First-principles data

formula, symmetry, case, functional, computed bandgap [eV], experiment
21R-SiC, R3m, -1% uniaxial strain along [1-100], DFT (PBE), 1.7, "unstrained SiC (21R, R3m): band gap 2.86 eV (4.2 K, indirect, exciton gap (exciton binding energy not added))"